SCAN+rVV10 gives the As$_\text{S}$ defect (site 5 of 6) in monoclinic ordered ZnS$_{0.75}$Te$_{0.25}$ (Cm) (1-in-12 replacement) (remark: doubtful: it includes the strain energy of another functional's geometry) a substitution energy of 2.12 eV.